With transition-state theory on optB88-vdW//r2SCAN+rVV10, we obtain for the reaction [C2H3O2]* + MoF6 → F* + [C2H3O2]MoF5* at a full inhibitor layer of acetic acid (bound by AcOH + OH* → C2H3O2* + H2O; 5.4 per nm²) on amorphous Al2O3 with 7.2 OH/nm² (1.11 nm² slab cell, gas phase at 10 Pa) (remark: not checked against measurements; from a constrained structure, not a true saddle; one patch of a glass that a learned potential made; the constraint may raise the top; the reference layer relaxed to a lower form; the slab has a lower form; with estimated vibrations) a log10 of the surface reaction rate constant relative to the adsorbed state, k in s⁻¹, T = 400 °C of -4.6.

Calculations on the reaction [C6H13S]* + Ru(EtCp)2 → EtCp* + [C6H13S]Ru(EtCp) (Ru(EtCp)2 = bis(ethylcyclopentadienyl)ruthenium) at a full inhibitor layer of hexanethiol (bound by HexSH → C6H13S* + ½ H2; 6.1 per nm²), less one molecule per cell, on Cu(111) (clean surface) (1.48 nm² slab cell, gas phase at 10 Pa) with transition-state theory on rev-vdW-DF2//r2SCAN+rVV10 (remark: not checked against measurements; a lower path may exist; an inhibitor lifts off the surface, over an unknown barrier; from a constrained structure, not a true saddle; with estimated vibrations) yield a log10 of the surface reaction rate constant relative to the adsorbed state, k in s⁻¹, T = 250 °C of -46.2.

Calculations on the reaction HfCl4 → HfCl3* + Cl* at a full inhibitor layer of methanesulfonic acid (bound by MeSO3H + OH* → CH3SO3* + H2O; 4.2 per nm²), less one molecule per cell, on amorphous HfO2 with 6.7 OH/nm² (1.19 nm² slab cell, gas phase at 10 Pa) with transition-state theory on optB88-vdW//r2SCAN+rVV10 (remark: not checked against measurements; one patch of a glass that a learned potential made; the reference layer relaxed to a lower form; with estimated vibrations) yield a log10 of the surface reaction rate constant relative to the adsorbed state, k in s⁻¹, T = 250 °C of 3.4.

Calculations on the reaction [C4H7O2]* + HfCp(NMe2)3 → NMe2* + [C4H7O2]Hf(C5H5)(NMe2)2 (HfCp(NMe2)3 = (cyclopentadienyl)tris(dimethylamido)hafnium) at a full inhibitor layer of butanoic acid (bound by nPrCOOH + OH* → C4H7O2* + H2O; 3.4 per nm²), less one molecule per cell, on amorphous SiO2 with 4.1 OH per nm² (1.45 nm² cell, gas at 10 Pa) with transition-state theory on HSE06-D3(BJ)//r2SCAN+rVV10 (remark: not checked against measurements; a higher saddle may lie on the way; an unconfirmed saddle; one patch of a glass that a learned potential made; the slab has a lower form; with estimated vibrations) yield a log10 of the surface reaction rate constant relative to the adsorbed state, k in s⁻¹, T = 250 °C of -8.4.

Calculations on the reaction Mo(NtBu)2(NMe2)2 → Mo(NtBu)(NMe2)2* + NtBu* (Mo(NtBu)2(NMe2)2 = bis(tert-butylimido)bis(dimethylamido)molybdenum) at a full inhibitor layer of acetic acid (bound by AcOH → C2H3O2* + ½ H2; 7.4 per nm²) on W(110) (clean surface) (1.48 nm² slab cell, gas phase at 10 Pa) with transition-state theory on optB88-vdW//r2SCAN+rVV10 (remark: not checked against measurements; a surface atom is drawn up, over an unknown barrier; from a constrained structure, not a true saddle; with estimated vibrations) yield a log10 of the surface reaction rate constant relative to the adsorbed state, k in s⁻¹, T = 250 °C of -67.2.

Calculations on the reaction [C6H13S]* + HfCp(NMe2)3 → NMe2* + [C6H13S]Hf(C5H5)(NMe2)2 (HfCp(NMe2)3 = (cyclopentadienyl)tris(dimethylamido)hafnium) at a full inhibitor layer of hexanethiol (bound by HexSH → C6H13S* + ½ H2; 5.7 per nm²) on Ru(0001) (clean surface) (1.57 nm² slab cell, gas phase at 10 Pa) with transition-state theory on rev-vdW-DF2//r2SCAN+rVV10 (remark: not checked against measurements; from a constrained structure, not a true saddle; with estimated vibrations) yield a log10 of the surface reaction rate constant relative to the adsorbed state, k in s⁻¹, T = 250 °C of -85.9.

With transition-state theory on rev-vdW-DF2//r2SCAN+rVV10, we obtain for the reaction BuCHCH2 → C6H11* + H* (by C-H scission, with the H going to the surface's N; BuCHCH2 = 1-hexene) on TiN(100) (clean surface) (1.16 nm² slab cell, gas phase at 10 Pa) (remark: this method missed its lab check on sticking probabilities; crowded by its periodic images; with estimated vibrations) a log10 of the surface reaction rate constant relative to the adsorbed state, k in s⁻¹, T = 250 °C of 3.4.

Calculations on the reaction [C11H19O2]* + MoO2Cl2 → Cl* + [C11H19O2]MoO2Cl at a full inhibitor layer of 2,2,6,6-tetramethyl-3,5-heptanedione (enol) (bound by Hthd + NH2* → C11H19O2* + NH3; 1.7 per nm²), less one molecule per cell, on amorphous Si3N4 with 4.3×10¹⁴ cm⁻² NH2 and 4.3×10¹⁴ cm⁻² NH (1.16 nm² slab cell, gas phase at 10 Pa) with transition-state theory on rev-vdW-DF2//r2SCAN+rVV10 (remark: not checked against measurements; its edge-sharing tetrahedra may be unusually reactive; one patch of a glass that a learned potential made; the reference layer relaxed to a lower form; the slab has a lower form; with estimated vibrations) yield a log10 of the surface reaction rate constant relative to the adsorbed state, k in s⁻¹, T = 400 °C of -7.5.

Calculations on the reaction EtOH → C2H5O* + H* (by C-H scission, with further changes of bonds; EtOH = ethanol) on clean C54-TiSi2(001) (1.57 nm² slab cell, gas phase at 10 Pa) with transition-state theory on rev-vdW-DF2//r2SCAN+rVV10 (remark: this method missed its lab check on sticking probabilities; the slab has a lower form; with estimated vibrations) yield a log10 of the surface reaction rate constant relative to the adsorbed state, k in s⁻¹, T = 250 °C of 2.2.

Calculations on the reaction [C5H7O2]* + Ru(tmm)(CO)3 → [C5H7O2]Ru(tmm)(CO)2* + CO (Ru(tmm)(CO)3 = tricarbonyl(trimethylenemethane)ruthenium) at a full inhibitor layer of acetylacetone (enol) (bound by Hacac + OH* → C5H7O2* + H2O; 2.8 per nm²) on model of the native oxide film on cobalt, wurtzite CoO(0001) with bridging OH at a surface density of 5.7 nm⁻² (1.40 nm² slab cell, gas phase at 10 Pa) with transition-state theory on rev-vdW-DF2//r2SCAN+rVV10 (remark: not checked against measurements; from a constrained structure, not a true saddle; other bonds change too; this method nearly closes the oxide's gap; with estimated vibrations) yield a log10 of the surface reaction rate constant relative to the adsorbed state, k in s⁻¹, T = 250 °C of -32.0.

With transition-state theory on optB88-vdW//r2SCAN+rVV10, we obtain for the reaction OctPO3H2 → C8H18O3P* + H* (by C-H scission; OctPO3H2 = octylphosphonic acid) on Mo(110) (clean surface) (1.54 nm² slab cell, gas phase at 10 Pa) (remark: r2SCAN+rVV10 missed its lab check on sticking probabilities; crowded by its periodic images; with estimated vibrations) a log10 of the surface reaction rate constant relative to the adsorbed state, k in s⁻¹, T = 250 °C of 6.1.

With transition-state theory on optB88-vdW//r2SCAN+rVV10, we obtain for the reaction O-H* + Ru(tmm)(CO)3 → O-Ru(CO)3(tmm·H)* (Ru(tmm)(CO)3 = tricarbonyl(trimethylenemethane)ruthenium) at a full inhibitor layer of (dimethylamino)trimethylsilane (bound by SiMe3(NMe2) + H* → SiC3H9* + C2H7N; 2.5 per nm²) on amorphous Si2N2O with 1.7 NH2, 3.4 OH and 3.4 NH per nm² (1.18 nm² cell, gas at 10 Pa) (remark: not checked against measurements; from a constrained structure, not a true saddle; its edge-sharing tetrahedra may be unusually reactive; one patch of a glass that a learned potential made; the slab has a lower form; with estimated vibrations) a log10 of the surface reaction rate constant relative to the adsorbed state, k in s⁻¹, T = 250 °C of -23.9.

Calculations on the reaction Si-H* + aniline → Si-NHPh* + H2 on Si(100)-2×1 fully covered by H–Si–Si–OH dimers with the same orientation along the row (1.18 nm² slab cell, gas phase at 10 Pa) with transition-state theory on rev-vdW-DF2//r2SCAN+rVV10 (remark: this method missed its lab check on sticking probabilities; with estimated vibrations) yield a log10 of the surface reaction rate constant relative to the adsorbed state, k in s⁻¹, T = 250 °C of -3.7.